Calculated properties

r2SCAN+rVV10 predicts that glassy SiO<sub>2</sub>–K<sub>2</sub>O (83 mol% SiO<sub>2</sub>, 17 mol% K<sub>2</sub>O) (remark: a learned potential made the glass; this method failed its lab check; its conductivities tend to be low) has a 600 K thermal conductivity by the Allen-Feldman (AF) method of 0.766 W/(m K). r2SCAN+rVV10 gives glassy Se<sub>55</sub>Ge<sub>28</sub>Sb<sub>17</sub> (remark: a learned potential made the glass; this method failed its lab check; its conductivities tend to be low) a 100 K thermal conductivity by the Allen-Feldman (AF) method of 0.151 W/(m K), a 150 K thermal conductivity by the Allen-Feldman (AF) method of 0.160 W/(m K), a 200 K thermal conductivity by the Allen-Feldman (AF) method of 0.165 W/(m K), a 250 K thermal conductivity by the Allen-Feldman (AF) method of 0.167 W/(m K), a 400 K thermal conductivity by the Allen-Feldman (AF) method of 0.169 W/(m K) and a 500 K thermal conductivity by the Allen-Feldman (AF) method of 0.169 W/(m K). r2SCAN+rVV10 gives amorphous Si67C33 at 2.352 g/cm³ (remark: a learned potential made the glass; this method failed its lab check; its conductivities tend to be low) a 100 K thermal conductivity by the Allen-Feldman (AF) method of 0.376 W/(m K), a 150 K thermal conductivity by the Allen-Feldman (AF) method of 0.545 W/(m K), a 200 K thermal conductivity by the Allen-Feldman (AF) method of 0.652 W/(m K), a 250 K thermal conductivity by the Allen-Feldman (AF) method of 0.720 W/(m K), a 400 K thermal conductivity by the Allen-Feldman (AF) method of 0.815 W/(m K) and a 500 K thermal conductivity by the Allen-Feldman (AF) method of 0.842 W/(m K). r2SCAN+rVV10 gives glassy SiO<sub>2</sub>-CaO (molar ratio 79:21) (remark: a learned potential made the glass; this method failed its lab check; its conductivities tend to be low) a 100 K thermal conductivity by the Allen-Feldman (AF) method of 0.440 W/(m K), a 150 K thermal conductivity by the Allen-Feldman (AF) method of 0.602 W/(m K), a 200 K thermal conductivity by the Allen-Feldman (AF) method of 0.713 W/(m K), a 250 K thermal conductivity by the Allen-Feldman (AF) method of 0.791 W/(m K), a 400 K thermal conductivity by the Allen-Feldman (AF) method of 0.931 W/(m K) and a 500 K thermal conductivity by the Allen-Feldman (AF) method of 0.982 W/(m K). r2SCAN+rVV10 predicts that amorphous Sb20Se80 (remark: a learned potential made the glass; this method failed its lab check; its conductivities tend to be low) has a 600 K thermal conductivity by the Allen-Feldman (AF) method of 0.143 W/(m K). r2SCAN+rVV10 predicts that glassy In<sub>2</sub>O<sub>3</sub>–Ga<sub>2</sub>O<sub>3</sub>–SiO<sub>2</sub> (51.8 mol% In<sub>2</sub>O<sub>3</sub>, 30 mol% Ga<sub>2</sub>O<sub>3</sub>, 18.2 mol% SiO<sub>2</sub>) (remark: a learned potential made the glass; this method failed its lab check; its conductivities tend to be low) has a 600 K thermal conductivity by the Allen-Feldman (AF) method of 0.813 W/(m K). r2SCAN+rVV10 gives glassy ZrO<sub>2</sub>-Al<sub>2</sub>O<sub>3</sub> (molar ratio 94.7:5.3) (remark: a learned potential made the glass; this method failed its lab check; its conductivities tend to be low) a 600 K thermal conductivity by the Allen-Feldman (AF) method of 1.21 W/(m K). r2SCAN+rVV10 gives glassy Se<sub>60</sub>As<sub>28</sub>In<sub>12</sub> (remark: a learned potential made the glass; this method failed its lab check; its conductivities tend to be low) a 600 K thermal conductivity by the Allen-Feldman (AF) method of 0.167 W/(m K). r2SCAN+rVV10 gives glassy Te<sub>67</sub>Si<sub>20</sub>In<sub>13</sub> (remark: a learned potential made the glass; this method failed its lab check; its conductivities tend to be low) a 600 K thermal conductivity by the Allen-Feldman (AF) method of 0.114 W/(m K). r2SCAN+rVV10 gives glassy C<sub>95</sub>Si<sub>5</sub> (ρ = 2.289 g/cm³) (remark: a learned potential made the glass; this method failed its lab check; its conductivities tend to be low) a 100 K thermal conductivity by the Allen-Feldman (AF) method of 0.449 W/(m K), a 150 K thermal conductivity by the Allen-Feldman (AF) method of 0.790 W/(m K), a 200 K thermal conductivity by the Allen-Feldman (AF) method of 1.11 W/(m K), a 250 K thermal conductivity by the Allen-Feldman (AF) method of 1.40 W/(m K), a 400 K thermal conductivity by the Allen-Feldman (AF) method of 2.00 W/(m K) and a 500 K thermal conductivity by the Allen-Feldman (AF) method of 2.25 W/(m K). r2SCAN+rVV10 predicts that glassy Se<sub>54</sub>As<sub>26</sub>Ge<sub>20</sub> (remark: a learned potential made the glass; this method failed its lab check; its conductivities tend to be low) has a 100 K thermal conductivity by the Allen-Feldman (AF) method of 0.129 W/(m K), a 150 K thermal conductivity by the Allen-Feldman (AF) method of 0.138 W/(m K), a 200 K thermal conductivity by the Allen-Feldman (AF) method of 0.142 W/(m K), a 250 K thermal conductivity by the Allen-Feldman (AF) method of 0.145 W/(m K), a 400 K thermal conductivity by the Allen-Feldman (AF) method of 0.147 W/(m K) and a 500 K thermal conductivity by the Allen-Feldman (AF) method of 0.148 W/(m K). r2SCAN+rVV10 gives amorphous Al39Zn35In26 oxide (remark: a learned potential made the glass; this method failed its lab check; its conductivities tend to be low) a 100 K thermal conductivity by the Allen-Feldman (AF) method of 0.430 W/(m K), a 150 K thermal conductivity by the Allen-Feldman (AF) method of 0.589 W/(m K), a 200 K thermal conductivity by the Allen-Feldman (AF) method of 0.702 W/(m K), a 250 K thermal conductivity by the Allen-Feldman (AF) method of 0.782 W/(m K), a 400 K thermal conductivity by the Allen-Feldman (AF) method of 0.910 W/(m K) and a 500 K thermal conductivity by the Allen-Feldman (AF) method of 0.950 W/(m K). r2SCAN+rVV10 gives amorphous Zn36Ga33W17In14 oxide (remark: a learned potential made the glass; this method failed its lab check; its conductivities tend to be low) a 100 K thermal conductivity by the Allen-Feldman (AF) method of 0.404 W/(m K), a 150 K thermal conductivity by the Allen-Feldman (AF) method of 0.513 W/(m K), a 200 K thermal conductivity by the Allen-Feldman (AF) method of 0.582 W/(m K), a 250 K thermal conductivity by the Allen-Feldman (AF) method of 0.630 W/(m K), a 400 K thermal conductivity by the Allen-Feldman (AF) method of 0.705 W/(m K) and a 500 K thermal conductivity by the Allen-Feldman (AF) method of 0.728 W/(m K). r2SCAN+rVV10 gives glassy TiO<sub>2</sub>–Ta<sub>2</sub>O<sub>5</sub>–Lu<sub>2</sub>O<sub>3</sub> (83.7 mol% TiO<sub>2</sub>, 12.2 mol% Ta<sub>2</sub>O<sub>5</sub>, 4.1 mol% Lu<sub>2</sub>O<sub>3</sub>) (remark: a learned potential made the glass; this method failed its lab check; its conductivities tend to be low) a 600 K thermal conductivity by the Allen-Feldman (AF) method of 1.17 W/(m K). r2SCAN+rVV10 gives glassy Al<sub>0.65</sub>Ca<sub>0.19</sub>B<sub>0.16</sub>O<sub>1.3</sub>N<sub>0.07</sub> (remark: a learned potential made the glass; this method failed its lab check; its conductivities tend to be low) a 100 K thermal conductivity by the Allen-Feldman (AF) method of 0.491 W/(m K), a 150 K thermal conductivity by the Allen-Feldman (AF) method of 0.721 W/(m K), a 200 K thermal conductivity by the Allen-Feldman (AF) method of 0.886 W/(m K), a 250 K thermal conductivity by the Allen-Feldman (AF) method of 1.00 W/(m K), a 400 K thermal conductivity by the Allen-Feldman (AF) method of 1.20 W/(m K) and a 500 K thermal conductivity by the Allen-Feldman (AF) method of 1.26 W/(m K). r2SCAN+rVV10 predicts that glassy Se<sub>49</sub>Ge<sub>28</sub>S<sub>23</sub> (remark: a learned potential made the glass; this method failed its lab check; its conductivities tend to be low) has a 100 K thermal conductivity by the Allen-Feldman (AF) method of 0.126 W/(m K), a 150 K thermal conductivity by the Allen-Feldman (AF) method of 0.135 W/(m K), a 200 K thermal conductivity by the Allen-Feldman (AF) method of 0.140 W/(m K), a 250 K thermal conductivity by the Allen-Feldman (AF) method of 0.142 W/(m K), a 400 K thermal conductivity by the Allen-Feldman (AF) method of 0.145 W/(m K) and a 500 K thermal conductivity by the Allen-Feldman (AF) method of 0.146 W/(m K). r2SCAN+rVV10 gives amorphous Zr36Si35Hf23Ti6 oxide (remark: a learned potential made the glass; this method failed its lab check; its conductivities tend to be low) a 100 K thermal conductivity by the Allen-Feldman (AF) method of 0.374 W/(m K), a 150 K thermal conductivity by the Allen-Feldman (AF) method of 0.519 W/(m K), a 200 K thermal conductivity by the Allen-Feldman (AF) method of 0.624 W/(m K), a 250 K thermal conductivity by the Allen-Feldman (AF) method of 0.701 W/(m K), a 400 K thermal conductivity by the Allen-Feldman (AF) method of 0.833 W/(m K) and a 500 K thermal conductivity by the Allen-Feldman (AF) method of 0.877 W/(m K). r2SCAN+rVV10 predicts that glassy SiO<sub>2</sub>–MgO (55 mol% SiO<sub>2</sub>, 45 mol% MgO) (remark: a learned potential made the glass; this method failed its lab check; its conductivities tend to be low) has a 600 K thermal conductivity by the Allen-Feldman (AF) method of 1.23 W/(m K). r2SCAN+rVV10 gives amorphous AlSiO<sub>x</sub>N<sub>y</sub> (Al:Si = 89:11, O:N = 58:42) (remark: a learned potential made the glass; this method failed its lab check; its conductivities tend to be low) a 600 K thermal conductivity by the Allen-Feldman (AF) method of 1.84 W/(m K). r2SCAN+rVV10 gives amorphous Si28Ga10Se62 (remark: a learned potential made the glass; this method failed its lab check; its conductivities tend to be low) a 100 K thermal conductivity by the Allen-Feldman (AF) method of 0.145 W/(m K), a 150 K thermal conductivity by the Allen-Feldman (AF) method of 0.159 W/(m K), a 200 K thermal conductivity by the Allen-Feldman (AF) method of 0.167 W/(m K), a 250 K thermal conductivity by the Allen-Feldman (AF) method of 0.172 W/(m K), a 400 K thermal conductivity by the Allen-Feldman (AF) method of 0.178 W/(m K) and a 500 K thermal conductivity by the Allen-Feldman (AF) method of 0.179 W/(m K). r2SCAN+rVV10 predicts that glassy SnO<sub>2</sub>-In<sub>2</sub>O<sub>3</sub>-Ga<sub>2</sub>O<sub>3</sub> (27.1 mol% In<sub>2</sub>O<sub>3</sub> and 11.8 mol% Ga<sub>2</sub>O<sub>3</sub>, balance SnO<sub>2</sub>) (remark: a learned potential made the glass; this method failed its lab check; its conductivities tend to be low) has a 100 K thermal conductivity by the Allen-Feldman (AF) method of 0.431 W/(m K), a 150 K thermal conductivity by the Allen-Feldman (AF) method of 0.569 W/(m K), a 200 K thermal conductivity by the Allen-Feldman (AF) method of 0.664 W/(m K), a 250 K thermal conductivity by the Allen-Feldman (AF) method of 0.731 W/(m K), a 400 K thermal conductivity by the Allen-Feldman (AF) method of 0.835 W/(m K) and a 500 K thermal conductivity by the Allen-Feldman (AF) method of 0.867 W/(m K). r2SCAN+rVV10 gives glassy ZnO–SnO<sub>2</sub>–ZrO<sub>2</sub>–Al<sub>2</sub>O<sub>3</sub> (32.4 mol% ZnO, 31.3 mol% SnO<sub>2</sub>, 24.6 mol% ZrO<sub>2</sub>, 11.7 mol% Al<sub>2</sub>O<sub>3</sub>) (remark: a learned potential made the glass; this method failed its lab check; its conductivities tend to be low) a 600 K thermal conductivity by the Allen-Feldman (AF) method of 1.01 W/(m K). r2SCAN+rVV10 predicts that glassy SnO<sub>2</sub>–SiO<sub>2</sub>–WO<sub>3</sub> (67 mol% SnO<sub>2</sub>, 25 mol% SiO<sub>2</sub>, 8 mol% WO<sub>3</sub>) (remark: a learned potential made the glass; this method failed its lab check; its conductivities tend to be low) has a 600 K thermal conductivity by the Allen-Feldman (AF) method of 0.722 W/(m K). r2SCAN+rVV10 gives glassy Se<sub>46</sub>Te<sub>32</sub>Sb<sub>17</sub>Ge<sub>5</sub> (remark: a learned potential made the glass; this method failed its lab check; its conductivities tend to be low) a 600 K thermal conductivity by the Allen-Feldman (AF) method of 0.144 W/(m K).